{"formula": "Ru2Te", "sg": "P63/mmc, hexagonal", "xc": "MS0", "formation enthalpy [eV per atom]": 0.3}
{"formula": "Sr4Cd3Ga", "sg": "Pmm2, orthorhombic", "xc": "rVV10", "remark": "doubtful: it includes the strain energy of another functional's geometry", "formation enthalpy [eV per atom]": -0.3}
{"formula": "Pb2HfSnO6", "sg": "Fm-3m, cubic", "xc": "PBEsol", "formation enthalpy [eV per atom]": -2.0}
{"formula": "Ta2VWC3", "sg": "Cm, monoclinic", "xc": "LDA", "remark": "doubtful: it includes the strain energy of another functional's geometry", "formation enthalpy [eV per atom]": -0.5}